We ran r2SCAN meta-GGA on a N2 molecule at an interstitial site in amorphous InGaZnO with an In:Ga:Zn ratio of 2:1:2 (Q = 0, molecular N2 configuration, N–metal coordination number 0 for both atoms) (remark: a learned potential made the glass) and found that its N-N bond length is 1.096 Å, its highest harmonic wavenumber of the defect's atoms, with the host held is 2368 cm-1 and its mean Bader charge of that N is -0.04 e.